DFT results

Sn3Ca9Si4O16I8 in P1, triclinic
functional: r²SCAN+rVV10
shear modulus G: 15 GPa
elastic modulus: 41 GPa

SbSiTe3(0001) surface in R-3, rhombohedral
functional: r²SCAN+D4
specific surface energy: 0.12 J/m²

Ni2Be3Si in P31m
functional: r2SCAN
enthalpy of formation: -0.34 eV/atom

MoPb3O6 in P21/m, monoclinic
functional: HSE06
enthalpy of formation: -1.49 eV/atom

chalcopyrite GaCuS2(102) surface in I-42d, tetragonal
functional: r2SCAN
specific surface energy: 0.61 J/m²

HfIrBeGa in F-43m
functional: HSE06
calculated Eg: 0.83 eV

AlN in Fm-3m, temperature: 300, grain: 20
functional: Boltzmann equation in r²SCAN
average κL at 300 K (BTE, r2SCAN): 75.33 W m-1 K-1
lowest directional κL at 300 K (r2SCAN, phonon BTE): 75.33 W m-1 K-1
ratio of maximum to minimum directional lattice thermal conductivity at 300 K from the Boltzmann transport equation with the r2SCAN functional: 1.00
average relative linewidth ⟨Γ/ω⟩ at 300 K from the r2SCAN phonon Boltzmann equation: 0.80 %
relative coherence contribution to the lattice thermal conductivity at 300 K (BTE, r2SCAN): 1.00 %
average lattice thermal conductivity at 300 K for a grain size of 20 nm (r2SCAN): 22.8 W m-1 K-1
experiment: AlN (P63mc): thermal conductivity 285 W/(m K) (300 K)

zinc-blende GaP in F-43m, cubic
functional: HSE06
lattice contribution to the a-axis thermal conductivity at 300 K (HSE06 + BTE): 106.38 W m-1 K-1
b-axis lattice thermal conductivity at 300 K (HSE06, phonon BTE): 106.38 W m-1 K-1
HSE06 κph(300 K) along the crystallographic c axis from the Peierls–Boltzmann equation: 106.38 W m-1 K-1
MFP below which phonons contribute 50% of κ_lat at 300 K (HSE06, BTE): 798.1 nm
average isotopically pure lattice thermal conductivity at 300 K (BTE, HSE06): 118.26 W m-1 K-1
τ_4ph⁻¹/τ_tot⁻¹ for heat-carrying phonons at T = 300 K (HSE06, Boltzmann equation): 15.0 %
experiment: thermal conductivity 110 W/(m K) (300 K), thermal conductivity 0.77 W/(cm K) (300 K, n-type)

ordered GeTe0.5Se0.5 in R-3m, rhombohedral
functional: r2SCAN
shear modulus G: 47 GPa
elastic modulus: 110 GPa

Sn3S4 in C2/m, monoclinic
functional: strained cells' stresses (r²SCAN+rVV10)
input longitudinal modulus for the AMSET calculation: 68 GPa

Sn2Ag2Te3(10-2) surface in P21/c, monoclinic
functional: r²SCAN+rVV10
specific surface energy: 0.36 J/m²

ZnAl2SnN4 in Pc
functional: r2SCAN
shear modulus G: 99 GPa
elastic modulus: 251 GPa

Ti4NbCN4 in R3m
functional: r2SCAN
magnetic moment per atom: 0.00 μB per atom

ReMoW2C4 in Amm2, orthorhombic
functional: r2SCAN
bulk modulus: 405 GPa

NaCl-type MgSe
functional: r²SCAN with independent particles and HSE06's gap
Abbe number Vd: 16.4
polarization-dependent absorption edge shift: 0.00 eV
electronic contribution to the relative permittivity at the independent-particle level: 5.90
maximum theoretical power conversion efficiency (PCE) of a solar absorber layer 500 nm thick: 0.7 %
abs. coeff. (589 nm): 0.00 per μm
experiment: electronic permittivity 5.9 (rock salt)

NiBi2O4 in P4/ncc, tetragonal
functional: r²SCAN+U
shear modulus G: 35 GPa
elastic modulus: 90 GPa

Sn2Sr3O5S2 in I4/mmm, tetragonal
functional: r²SCAN+rVV10
remark: or more
largest principal effective mass of holes: 50 mₑ

CaAlO4B in Ccc2, orthorhombic
functional: HSEsol
remark: without LO-TO splitting
ω_max(Γ): 1417 cm⁻¹

GeSe in P213
functional: r2SCAN
enthalpy of formation: -0.18 eV/atom
experiment: GeSe (Pnma): formation enthalpy -50.3 kJ/mol (298.15 K, fluorine combustion calorimetry)

AlMoO4 in C2/m
functional: r2SCAN
mean linear thermal expansion coefficient at 300 K within the full quasi-harmonic approximation (r2SCAN): 4.5 10⁻⁶/K
degree of cancellation of the positive thermal expansivity contribution by negative-γ phonon modes at T = 300 K (r2SCAN meta-GGA): 4 %
r2SCAN lattice thermal conductivity to linear CTE ratio κL/α at 300 K: 6.05 MW/m

BeHg4Se5 in I-4, tetragonal
functional: HSE06
calculated smallest direct gap: 0.61 eV

CdAs2 in C2221, orthorhombic
functional: r2SCAN
magnetic moment per atom: 0.00 μB per atom

CrYS3 in Pnma, orthorhombic
functional: r2SCAN
atomic volume: 19.1 Å3/atom

ScCo2In in Pmma, (001) surface
functional: r2SCAN
specific surface energy: 1.09 J/m²

Bi4Au3Y3 in P3m1, trigonal
functional: r²SCAN+rVV10
enthalpy of formation: -0.64 eV/atom

MgSi2P2Cl2 in R-3m
functional: HSE06
calculated smallest direct gap: 3.01 eV

Sc3CuO5 in C2/c, monoclinic
functional: r²SCAN+U
magnetic moment per atom: 0.00 μB per atom

VTaP4 in Cm, monoclinic
functional: r2SCAN
enthalpy of formation: -0.68 eV/atom

Bi2Hg5 in R-3m, rhombohedral
functional: r²SCAN+rVV10
enthalpy of formation: 0.09 eV/atom

GaN in P63mc, hexagonal
functional: r2SCAN
calculated density: 4.13 g/cm³
ΔE vs. competing phases: 499 meV atom⁻¹
cohesive energy Ec: 3.97 eV/atom
experiment: GaN (wurtzite, P63mc): cohesive energy 4.48 eV per atom; GaN (zincblende, wurtzite): density 6.1 g/cm³ (300 K)

BeZnTe2 in P-4m2, tetragonal
functional: HSE06
calculated smallest direct gap: 2.83 eV
bandgap calculated with spin–orbit coupling (SOC): 2.15 eV
calculated density: 5.36 g/cm³
ΔE vs. competing phases: 26 meV atom⁻¹

SrLa3LuSi3O13 in P21
functional: r2SCAN
magnetic moment per atom: 0.00 μB per atom